{"formula": "CaGa2Ge2", "sg": "#164", "xc": "r²SCAN", "ΔEf [eV per atom]": -0.37}
{"formula": "Ba2HgP2", "sg": "P4/mbm", "xc": "r²SCAN", "theoretical energy band gap [eV]": 0.00}
{"formula": "Th5SbTe4", "sg": "#87", "case": "compare: mixture", "xc": "RPBE", "RPBE equilibrium volume [Å³ per atom]": 32.27, "RPBE enthalpy of formation ΔHf at 0 K [eV per atom]": -0.963}
{"formula": "LiCaRhH6", "sg": "#216", "xc": "r²SCAN", "volume per atom [Å³ per atom]": 9.4}
{"formula": "CaHf(BO3)2", "sg": "#148", "xc": "r²SCAN", "total magnetic moment per atom [μB/atom]": 0.00}
{"formula": "CaCuO3", "sg": "#221", "xc": "r²SCAN", "crystallographic density Dx [g/cc]": 4.78, "energy relative to the most stable decomposition products [meV atom⁻¹]": 212, "atomisation energy per atom [eV per atom]": 4.39, "density of states at the Fermi level [per eV per atom]": 0.51}
{"formula": "Li4ZnO3", "sg": "#119", "xc": "DD-RSH-CAM with spin-orbit coupling", "theoretical lowest direct band-to-band transition energy minus band gap in DD-RSH-CAM [eV]": 0.00}
{"formula": "potassium iodate", "sg": "#7", "xc": "r2SCAN, for one domain at 0 K", "magnitude of the longitudinal piezoelectric coefficient d33 along c [pC/N]": 19.8}
{"formula": "PdGa5", "sg": "I4/mcm", "xc": "r²SCAN", "crystallographic density Dx [g/cc]": 7.36, "energy relative to the most stable decomposition products [meV atom⁻¹]": 12, "atomisation energy per atom [eV per atom]": 3.27, "density of states at the Fermi level [per eV per atom]": 0.20}
{"formula": "TlCrGeS4", "sg": "#10", "xc": "r²SCAN", "crystallographic density Dx [g/cc]": 4.66, "energy relative to the most stable decomposition products [meV atom⁻¹]": 58, "atomisation energy per atom [eV per atom]": 3.67}
{"formula": "Mg3CuIn2", "sg": "#123", "xc": "phonons alone in PBEsol, at 300 K", "electron mean free path at 300 K [nm]": 13.1}
{"formula": "Cs2Cr2O7", "sg": "C2/m", "xc": "r²SCAN", "volume per atom [Å³ per atom]": 19.8}
{"formula": "Sr2BN2(N3)", "sg": "#12", "xc": "HSE", "remark": "without LO-TO splitting", "top zone-centre optical mode [cm^-1]": 2175}
{"formula": "ordered K0.5Na0.5Sn2", "sg": "#216", "xc": "r2SCAN, from the optical spectrum", "free-carrier plasma frequency ωp [eV]": 8.05}
{"formula": "Ag2Cd5In4Se12", "sg": "#4", "xc": "HSE", "theoretical energy band gap [eV]": 1.45}
{"formula": "NaLiZnCl4", "sg": "#7", "xc": "r²SCAN", "r2SCAN high-frequency relative permittivity": 2.44}